Calculated properties

We ran DFT (PBEsol) on FePdNi (space group I4mm) and found that its lattice parameter along the a axis is 2.619 angstrom, its c is 10.69 angstrom, its volumetric mass density is 10.02 g/cm^3, its average nearest-neighbour interatomic distance is 2.506 angstrom and its minimum nearest-neighbour distance is 2.449 angstrom. We ran DFT (r2SCAN) on the Ba_{K} defect in K₂Li₂ThS₄ (potassium lithium thorium sulfide) (space group C2/m, #12) (1 out of 8) and found that its lattice parameter along the a axis is 14.98 angstrom, its lattice constant b is 4.118 angstrom, its c is 7.542 angstrom, its average bond length at the dopant site (10 nearest neighbors) is 3.407 angstrom and its relative change in volume per atom is -0.930 %. We ran DFT (r2SCAN) on intermetallic V₁₅Co (space group Cmmm, #65) and found that its lattice parameter along the a axis is 5.911 angstrom, its lattice constant b is 8.396 angstrom and its c is 8.362 angstrom. We ran DFT (r2SCAN) on the Hg_{Cu} defect in chalcopyrite CuBS₂ (1 out of 8) and found that its lattice parameter along the a axis is 5.092 angstrom, its c is 8.959 angstrom, its average bond length at the dopant site (4 nearest neighbors) is 2.532 angstrom and its relative change in volume per atom is 3.179 %. When the Te_{Br} defect (site 2 of 5) in CsHf₂Br₉ (cesium hafnium bromide) (space group P2/c, #13) (1 out of 36) is calculated with hybrid DFT (HSE06), the lattice parameter along the a axis is 10.65 angstrom, the lattice constant b is 7.289 angstrom, the c is 13.55 angstrom, the ⟨dNN⟩ at the dopant site is 2.796 angstrom and the relative change in volume per atom is 0.469 %. We ran DFT (r2SCAN) on intermetallic V₅CoPt₄ (space group P4/mmm, #123) and found that its lattice parameter along the a axis is 2.664 angstrom, its c is 19.04 angstrom, its volumetric mass density is 13.44 g/cm^3, its average nearest-neighbour interatomic distance is 2.622 angstrom and its minimum nearest-neighbour distance is 2.523 angstrom. When intermetallic BaSrIn (space group F4̄3m, #216) is calculated with DFT (r2SCAN), the lattice parameter along the a axis is 8.286 angstrom, the volumetric mass density is 3.967 g/cm^3, the average nearest-neighbour interatomic distance is 3.588 angstrom and the minimum nearest-neighbour distance is 3.588 angstrom. We ran DFT (PBEsol) on a (001) film of intermetallic Nb₃WMo₂ (≈14-Å-thick layer, film plane {110} in the underlying cubic frame) and found that its lattice parameter along the a axis is 4.521 angstrom, its lattice constant b is 6.403 angstrom, its average nearest-neighbour interatomic distance is 2.727 angstrom and its thickness between the outermost atoms is 11.21 angstrom.